Simulation summary

PET-MAD-S 1.6 (machine-learned potential) run on HfTiH4 (hafnium titanium hydride) (space group R-3m), (11-20) facet, 4.9 Å thin film finished: γ_surf = 1.77 J m⁻²
r2SCAN+D3(BJ)-ATM run on KSrCO3F (space group P-6m2), (11-20) surface, 13.1 Å film finished: γ_surf = 0.58 J m⁻²
r2SCAN+D4 run on GaSb (gallium antimonide), (1 1 0) facet, 6.6 Å thin film finished: γ_surf = 0.69 J m⁻²
LDA run on TiMoSi2 (space group Imm2), (100) surface, 7.7 Å film (remark: doubtful: it includes the strain energy of another functional's geometry) finished: γ_surf = 2.38 J m⁻²
PBE run on Sr-Ag compound SrAg2 (space group Imma), (1 1 0) facet, 6.0 Å thin film (remark: doubtful: it includes the strain energy of another functional's geometry) finished: γ_surf = 0.87 J m⁻²
PBEsol run on Nb-W-Mo compound NbW2Mo2 (space group Fmmm), (0 1 0) facet, 6.7 Å thin film finished: γ_surf = 3.29 J m⁻²
r2SCAN+SOC run on ThRh2Si2 (thorium rhodium silicide) (space group I4/mmm), (1 0 0) facet, 4.1 Å thin film (remark: doubtful: it includes the strain energy of another functional's geometry) finished: γ_surf = 1.94 J m⁻²
MACE-MPA-0 (machine-learned potential) run on Ni2GeSi (space group P21), (1 0 0) facet, 4.6 Å thin film finished: γ_surf = 0.79 J m⁻²
PBE run on AuCu3-type YSn3, (1 1 1) facet, 10.7 Å thin film (remark: doubtful: it includes the strain energy of another functional's geometry) finished: γ_surf = 0.35 J m⁻²
CHGNet 0.3.0 (machine-learned potential) run on MgCdHg3S5 (magnesium cadmium mercury sulfide) (space group Imm2), (1 0 0) facet, 4.1 Å thin film finished: γ_surf = 0.14 J m⁻²
PBEsol run on ZrCuSi2 (zirconium copper silicide) (space group P4/nmm), (1 0 0) facet, 3.7 Å thin film finished: γ_surf = 1.91 J m⁻²
EAM (force field) run on W-Mo compound W2Mo (space group Fmmm), (0 0 1) facet, 13.4 Å thin film finished: γ_surf = 2.68 J m⁻²
PBEsol run on RuCoNiGe6 (ruthenium cobalt nickel germanide) (space group Imm2), (1 1 0) facet, 13.1 Å thin film finished: γ_surf = 0.96 J m⁻²
r2SCAN run on wurtzite HgTe (space group P63mc), (10-10) surface, 12.0 Å film finished: γ_surf = 0.12 J m⁻²
PBE run on SnS2 (tin sulfide) (space group I-42d), (1 1 0) facet, 10.9 Å thin film finished: γ_surf = 0.49 J m⁻²
PET-OMat-S (machine-learned potential) run on CaNiGeH (space group P4/nmm), (1 0 0) facet, 5.9 Å thin film finished: γ_surf = 0.93 J m⁻²
r2SCAN run on PdSi (palladium silicide) (space group P213), (0 0 1) facet, 4.8 Å thin film (remark: doubtful: it includes the strain energy of another functional's geometry) finished: γ_surf = 0.58 J m⁻²
EAM (force field) run on Fe-Co-Pt compound FeCo2Pt3 (space group C2/m), (0 1 0) facet, 3.8 Å thin film finished: γ_surf = 2.70 J m⁻²
PBE+D3(BJ) run on PbSn3O8 (space group Cmmm), (010) surface, 10.3 Å film (remark: doubtful: it includes the strain energy of another functional's geometry) finished: γ_surf = 1.18 J m⁻²
PBEsol run on Zn3SO2 (space group Cmc21), (110) surface, 15.3 Å film finished: γ_surf = 0.66 J m⁻²
PBE run on pyrite-type ZnSe2 (space group Pa-3), (1 1 0) facet, 8.8 Å thin film (remark: doubtful: it includes the strain energy of another functional's geometry) finished: γ_surf = 0.22 J m⁻²
LDA run on ScAlN2 (space group R-3m), (11-20) surface, 4.5 Å film (remark: doubtful: it includes the strain energy of another functional's geometry) finished: γ_surf = 3.35 J m⁻²
MACE-MPA-0 (machine-learned potential) run on Ni3Fe (space group Pmmn), (100) surface, 6.0 Å film finished: γ_surf = 2.09 J m⁻²
PBEsol run on Lu-Pd-In compound Lu2Pd2In (space group P4/mbm), (1 0 0) facet, 11.4 Å thin film finished: γ_surf = 1.47 J m⁻²